DFT results

4H-SiC, Nb at the Si position, 4H polytype, charge -1, spin 1, on the quasi-cubic site of Si, about C3v symmetry, nucleus: Si with 4 C at 1.83 to 1.90 Å, 3.13 Å from the atom with the most spin, mean of 6 alike; DD-PBE0 on HSE06 geometries; ∫(ρ↑ − ρ↓) dV over the atom's Voronoi cell 0.020 electrons
zinc-blende GaP (space group F-43m), N on P's site next to O on P's site, charge 0, spin 1/2, about Cs symmetry, nucleus: P with 4 Ga at 2.36 Å, 6.02 Å from the atom with the most spin, mean of 2 alike; HSE06; ∫(ρ↑ − ρ↓) dV over the atom's Voronoi cell 0.015 electrons; integrated s spin density inside the atomic PAW sphere 0.002 electrons; l = 1 component of the spin population in the atom's PAW sphere 0.007 electrons
alpha-Al2O3 (space group R-3c), complex of Zr at the Al position and Ga at the Al position, charge 0, spin 1/2, about C1 symmetry, nucleus: Zr with 6 O at 2.00 to 2.19 Å, part of the defect and with the most spin; PBEsol on HSE06 geometries (remark: this charge is never the stable one); ∫(ρ↑ − ρ↓) dV over the atom's Voronoi cell 0.661 electrons
monoclinic HfO2, complex of W at the Hf position and S at the O position, charge -1, spin 3/2, on the O site with 3 Hf at a mean 2.08 Å, about C1 symmetry, nucleus: W with 5 O at 2.02 to 2.20 Å and 1 S at 2.29 Å, part of the defect and with the most spin; PBEsol on HSE06 geometries; ∫(ρ↑ − ρ↓) dV over the atom's Voronoi cell 1.988 electrons
hexagonal La2O3 (space group P-3m1), Ti on La's site, charge 0, spin 1/2, about Cs symmetry, nucleus: Ti with 4 O at 1.91 to 2.03 Å, part of the defect and with the most spin; HSE06; ∫(ρ↑ − ρ↓) dV over the atom's Voronoi cell 0.905 electrons; integrated s spin density inside the atomic PAW sphere 0.006 electrons; l = 1 component of the spin population in the atom's PAW sphere 0.005 electrons; Nd↑ − Nd↓ in the atom's PAW sphere 0.859 electrons
HfZrO4 (space group Pc), Mg on Hf's site next to W on Hf's site, polar orthorhombic phase, Hf and Zr in alternate (001) planes, charge -2, spin 1, about C1 symmetry, nucleus: Mg with 6 O at 2.07 to 2.30 Å, part of the defect, 3.57 Å from the atom with the most spin; DD-PBE0 on HSE06 geometries; ∫(ρ↑ − ρ↓) dV over the atom's Voronoi cell 0.003 electrons
monoclinic ZrO2 (space group P2_1/c), vanadium at the Zr position, charge +2, spin 1/2, about C1 symmetry, nucleus: V with 6 O at 1.71 to 2.35 Å, part of the defect, 2.86 Å from the atom with the most spin; DD-PBE0 on HSE06 geometries (remark: a lower, rearranged state exists); ∫(ρ↑ − ρ↓) dV over the atom's Voronoi cell -0.018 electrons
zinc-blende SiGe (space group F-43m), Ag on Si's site, an ordered alloy, charge -1, spin 1, about C3v symmetry, nucleus: Ge with 4 Si at 2.40 to 2.41 Å, 6.05 Å from the atom with the most spin, mean of 6 alike; DD-PBE0 on HSE06 geometries (remark: the ground state is unsure); ∫(ρ↑ − ρ↓) dV over the atom's Voronoi cell 0.032 electrons
AlN, complex of Zn at the Al position and S at the N position, charge +1, spin 1/2, about Cs symmetry, nucleus: Zn with 3 N at 1.91 to 2.14 Å and 1 S at 2.23 Å, part of the defect, 2.14 Å from the atom with the most spin; DD-PBE0 on HSE06 geometries; ∫(ρ↑ − ρ↓) dV over the atom's Voronoi cell 0.050 electrons
diamond-cubic Ge (space group Fd-3m), Cd on Ge's site, at the measured lattice, charge -1, spin 1/2, about Cs symmetry, nucleus: Ge with 4 Ge at 2.45 Å, 3.93 Å from the atom with the most spin, mean of 2 alike; r2SCAN on HSE06 geometries (remark: probably depends on the cell's size; sensitive to the k-mesh); ∫(ρ↑ − ρ↓) dV over the atom's Voronoi cell 0.030 electrons
beta-Ga2O3 (space group C2/m), Cd at the Ga position, charge 0, spin 1/2, on the Ga site with 6 O at a mean 2.00 Å, about C1 symmetry, nucleus: Cd with 6 O at 2.11 to 2.26 Å, part of the defect, 2.17 Å from the atom with the most spin; DD-PBE0 on HSE06 geometries; ∫(ρ↑ − ρ↓) dV over the atom's Voronoi cell 0.101 electrons
GaN, Pt interstitial defect, charge +1, spin 1/2, about C1 symmetry, nucleus: Ga with 4 N at 1.92 to 1.98 Å and 1 Pt at 2.65 Å, 2.65 Å from the atom with the most spin; r2SCAN on HSE06 geometries; ∫(ρ↑ − ρ↓) dV over the atom's Voronoi cell -0.001 electrons
diamond cubic Si (space group Fd-3m), Au on Si's site next to Sb on Si's site, charge -1, spin 1/2, about Cs symmetry, nucleus: Si with 4 Si at 2.32 to 2.36 Å, 3.84 Å from the atom with the most spin, mean of 2 alike; DD-PBE0 on HSE06 geometries; ∫(ρ↑ − ρ↓) dV over the atom's Voronoi cell 0.018 electrons